[ωB97X-D3(BJ)] the gas-phase oxidative addition CoCl2 + CH3CH2I → Co(C2H5)Cl2I (remark: spin-contaminated; a ground state's spin is unsure): C-I distance (broken bond, in the product) = 3.82 Å, C-I Mayer bond order (broken bond, in the product) = 0.00, Co-C distance (new bond in the product) = 2.03 Å, Co-C Mayer bond order (new bond in the product) = 0.70, Co-I distance (new bond in the product) = 2.60 Å, Co-I Mayer bond order (new bond in the product) = 0.60